* Hf<sub>3</sub>La<sub>2</sub>O<sub>9</sub> [No. 197], In replacing Hf, site fraction 1/6: r²SCAN+D3(BJ)-ATM substitutional energy 8.0 eV
* KNbO3 [Amm2], Zr substituting for Nb, 1 in 8: DFT-PBEsol substitutional energy 0.4 eV
* RhPdBaGe<sub>2</sub> [No. 119], Ag replacing Pd, site fraction 1/5: SG4 (remark: doubtful: it includes the strain energy of another functional's geometry) substitutional energy 1.4 eV
* Sn<sub>2</sub>Pb<sub>4</sub>S<sub>3</sub>Te<sub>3</sub> [No. 156], Li replacing Sn (next to 3 S and 3 Te), site fraction 1/6: DFT-HSE06 (remark: doubtful: it includes the strain energy of another functional's geometry) substitutional energy -1.1 eV
* HgSe [No. 136], Cu replacing Hg, site fraction 1/16: SCAN+rVV10 (remark: doubtful: it includes the strain energy of another functional's geometry) substitutional energy 0.4 eV
* WO<sub>3</sub> [No. 129], Ga replacing W, site fraction 1/8: DFT-r2SCAN substitutional energy 8.1 eV
* ZnYCsSe<sub>3</sub> [No. 63], Bi replacing Se (4-fold site), site fraction 1/18: DFT-r2SCAN (remark: doubtful) substitutional energy 3.5 eV
* YbCuSb [Cmc21], Sn substituting for Sb, 1 in 8: DFT-r2SCAN (remark: doubtful: it includes the strain energy of another functional's geometry) substitutional energy 0.7 eV